DFT results

Crystal & Space group & Functional & Energy given off on taking up solid Mg [eV per atom] \\
\hline
intermetallic Re2NiAl2 & I4/mmm & r²SCAN & 0.00 \\